Formula; Symmetry; Case; Functional; Remark; Result
orthorhombic CsB2C6; Amm2; uniaxially strained by +1.6% along [010], zero transverse strain; PBE; doubtful: the k-mesh, or the interpolation on it, may be too coarse; density of states within about 0.2 eV of the Fermi energy 0.238 states/eV per atom
Cd2BiPTe6; P31m; -; PBE; -; density of states within about 0.2 eV of the Fermi energy 0.522 states/eV per atom
CdNiCl4; I-4; -; PBE; -; "density of states within about 0.2 eV of the Fermi energy 0.891 states/eV per atom; DOS spin polarization near EF -100 %; largest local spin magnetic moment μ_spin 1.455 μB"
trigonal Zr2HfC3; P-3m1; cell parameters taken from Zr2TiC3; LDA; -; density of states within about 0.2 eV of the Fermi energy 0.144 states/eV per atom